| crystal | system | theory | remark | (+1/0) charge transition level above the VBM of amorphous InGa3Zn2O8 [eV] |
|---|---|---|---|---|
| N_O + H near the interface of amorphous HfO2 on amorphous InGa3Zn2O8 | at a depth of 6.4 Å in amorphous InGa3Zn2O8 from interface 1 | HSE06 | one site in one model; a metastable level; the passivant doesn't stay bonded at the defect; its depth differs with its charge; this method missed its lab check | 0.93 |